Computed values

* a-In–Ga–Zn–O with cation ratio In:Ga:Zn = 1:4:1, Ga atom (neighbours O at 1.84, 1.90, 1.96 and 1.96 Å; H at 1.70 Å; nearest metal Ga at 3.20 Å; 1.7 Å from the defect) at interstitial H (charge -1; as H on metal; nearest metals Ga at 1.7 Å, Ga at 1.8 Å, Ga at 2.7 Å, Ga at 2.9 Å and Zn at 3.2 Å): r²SCAN (remark: not checked against measurements; a learned potential made the glass; usually not the lowest form at this charge; without the cell's charged background, about 0.2 eV higher per unit of positive charge; with the core hole its sign may differ) initial-state ΔBE(Ga 1s) vs. the Ga mean in the defect-free film -0.36 eV, initial-state gallium 1s core-electron binding energy minus that of the same atom without the defect -0.36 eV
* amorphous In-Ga oxide (In:Ga = 1:2), Ga atom (bonded to 5 O; 3.46 Å from the defect) at an O vacancy holding two H (charge +2; as one H on metal and a hydroxyl; the missing O was bonded to 2 In and 1 Ga; nearest metals Ga at 1.9 Å, In at 2.3 Å, In at 2.4 Å, In at 3.4 Å and Ga at 3.5 Å): r²SCAN (remark: not checked against measurements; a learned potential made the glass; includes a lasting rearrangement of the glass; without the cell's charged background, about 0.2 eV higher per unit of positive charge; with the core hole its sign may differ) initial-state ΔBE(Ga 1s) vs. the Ga mean in the defect-free film -0.08 eV, initial-state gallium 1s core-electron binding energy minus that of the same atom without the defect 0.30 eV
* amorphous In-Ga oxide (In:Ga = 1:5), Ga atom (bonded to 5 O; 3.84 Å from the defect) at an O vacancy (charge +2; the missing O was bonded to 3 Ga; nearest metals Ga at 1.6 Å, Ga at 2.0 Å, Ga at 2.1 Å, In at 2.9 Å and Ga at 3.6 Å): r²SCAN (remark: not checked against measurements; a learned potential made the glass; without the cell's charged background, about 0.2 eV higher per unit of positive charge; with the core hole its sign may differ) initial-state ΔBE(Ga 1s) vs. the Ga mean in the defect-free film 0.07 eV, initial-state gallium 1s core-electron binding energy minus that of the same atom without the defect -0.17 eV
* glassy Ga2O3, Ga atom (bonded to 4 O; to 5 O without the defect; 1.98 Å from the defect) at an O vacancy (charge +2; the missing O was bonded to 4 Ga; nearest metals Ga at 2.0 Å, Ga at 2.1 Å, Ga at 2.5 Å, Ga at 2.7 Å and Ga at 3.1 Å): r²SCAN (remark: not checked against measurements; a learned potential made the glass; without the cell's charged background, about 0.2 eV higher per unit of positive charge; with the core hole its sign may differ) initial-state ΔBE(Ga 1s) vs. the Ga mean in the defect-free film 0.26 eV, initial-state gallium 1s core-electron binding energy minus that of the same atom without the defect 0.19 eV